PBEsol ΔSCF on r2SCAN geometries run on TiN(111)/orthorhombic Hf0.5Zr0.5O2/TiN(111) stack with 5.6 additional O atoms per nm², Zr atom (bonded to 6 O at 2.08 to 2.40 Å and 1 N at 2.10 Å; bonded to the added N; 2.7 Å into the orthorhombic Hf0.5Zr0.5O2 from the electrode's outer plane that the polarization points away from) at N on O's site (1.3 Å outside the electrode's outer plane that the polarization points away from) in a stack (remark: atoms' shifts narrowly missed their lab check; one small model of the interface; the oxide has a head-to-head domain wall; without the defect, a final state screened by an electron from the metal, up to 1 eV under the poorly screened one; a final state screened by an electron from the metal, up to 1 eV under the poorly screened one) finished: Zr 3d binding energy shift with respect to the same atom without the defect = -0.37 eV, Zr 3d chemical shift due to initial-state effects, relative to the same atom in the defect-free system = -0.44 eV, screening part of the defect-induced Zr 3d core-level shift (same atom, with vs. without the defect) = 0.07 eV
ωB97M-V//ωB97X-D3(BJ) run on homogeneous gas reaction in which Ru(CH2CHCHCH2)(CO)2 oxidatively adds CH3CH2I to afford Ru(CH2CHCHCH2)(C2H5)I(CO)2 (remark: this method missed its lab check on transition metals' reaction enthalpies; the path may end in a higher isomer of the product) finished: 298 K reaction enthalpy = -97.6 kJ/mol, ΔG_rxn (100 °C, 1 bar) = -28.7 kJ/mol, ΔG_rxn (200 °C, 1 bar) = -9.9 kJ/mol, ΔG_rxn (300 °C, 1 bar) = 8.8 kJ/mol, ΔG_rxn (400 °C, 1 bar) = 27.3 kJ/mol